[OFR2] SnGe4 in R3m: D(E) averaged from about 0.2 eV below to about 0.2 eV above EF = 0.040 states/eV per atom
[LDA] MoAu6Al in P4/mmm (remark: not the ground state): D(E) averaged from about 0.2 eV below to about 0.2 eV above EF = 0.886 states/eV per atom, spin polarisation in the vicinity of the Fermi level = 1.50 %, largest single-site spin moment (m_max) = 0.584 Bohr magnetons
[BEEF-vdW] Au2AgAl in Immm (remark: doubtful: it relaxed to a cell whose proportions differ from the given one's by over 8%): D(E) averaged from about 0.2 eV below to about 0.2 eV above EF = 0.273 states/eV per atom, ⟨vF⟩ = 10.36 10⁵ m/s, direction-averaged Drude plasma frequency = 7.192 eV, (ρλ)_avg over directions = 11.10 10⁻¹⁶ Ω m²
[TASK] Ta2CrIr in P4/mmm, at 16 GPa: D(E) averaged from about 0.2 eV below to about 0.2 eV above EF = 0.557 states/eV per atom, ⟨vF⟩ = 4.402 10⁵ m/s
[LDA] Hf2Se in P63/mmc: D(E) averaged from about 0.2 eV below to about 0.2 eV above EF = 0.377 states/eV per atom
[LDA] Au2AgZn in P4/mmm: D(E) averaged from about 0.2 eV below to about 0.2 eV above EF = 0.252 states/eV per atom
[LDA] Ba2IrZnO6 in Fm-3m, +2% biaxial strain in the (001) plane, other dimensions held (remark: not the ground state): D(E) averaged from about 0.2 eV below to about 0.2 eV above EF = 0.600 states/eV per atom, spin polarisation in the vicinity of the Fermi level = 17.24 %, largest single-site spin moment (m_max) = 1.055 Bohr magnetons
[rVV10] Ti2ZrS4Se2 in P3m1, -1% biaxial strain in the (0001) plane: D(E) averaged from about 0.2 eV below to about 0.2 eV above EF = 0.223 states/eV per atom, strain-induced change in total energy = 1.849 meV atom⁻¹, ⟨σ∥⟩ (tension positive) = -1.417 GPa
[rev-vdW-DF2] ZrNbMo4 in P-3m1, on the lattice of WNbMo4: D(E) averaged from about 0.2 eV below to about 0.2 eV above EF = 0.610 states/eV per atom
[HSE06] Hf3CN2 in P-62m, on the lattice of Nb3CN2: D(E) averaged from about 0.2 eV below to about 0.2 eV above EF = 0.471 states/eV per atom
[HSE06] WAu in Cmme: D(E) averaged from about 0.2 eV below to about 0.2 eV above EF = 0.383 states/eV per atom, ⟨vF⟩ = 6.250 10⁵ m/s
[r2SCAN] AlRh in I41/amd: D(E) averaged from about 0.2 eV below to about 0.2 eV above EF = 0.786 states/eV per atom, ⟨vF⟩ = 4.190 10⁵ m/s, direction-averaged Drude plasma frequency = 5.567 eV, ab-plane unscreened plasma frequency = 5.947 eV, unscreened plasma frequency along c = 4.716 eV, (ρλ)_avg over directions = 7.690 10⁻¹⁶ Ω m²
[N12] TiZrTa2Si2 in I4mm: D(E) averaged from about 0.2 eV below to about 0.2 eV above EF = 0.506 states/eV per atom
[HSE06] Zr2NbAg in P4/mmm: D(E) averaged from about 0.2 eV below to about 0.2 eV above EF = 0.847 states/eV per atom, ⟨vF⟩ = 4.003 10⁵ m/s
[optB88-vdW] Nb2W2CN3 in Pm: D(E) averaged from about 0.2 eV below to about 0.2 eV above EF = 0.255 states/eV per atom
[PBEsol] GeSi3 in R-3, +1% uniaxial strain along [0001]: D(E) averaged from about 0.2 eV below to about 0.2 eV above EF = 0.128 states/eV per atom, strain-induced change in total energy = 0.843 meV atom⁻¹, stress along the uniaxial loading direction (positive for tension) = 1.483 GPa